Computed values

1. atomic Mo adsorbed on Si-terminated Mo₃Si(110) precovered with 17.7 Si per nm², 1.35 nm² of surface per periodic cell: rev-vdW-DF2 (remark: the surface itself rearranges; an adsorbed state may be short-lived; the search may have missed a lower arrangement of the layer) d(Mo_ads–Si_surf), shortest 2.39 Å, minimum Mo(ads)-Mo(surf) bond distance 3.28 Å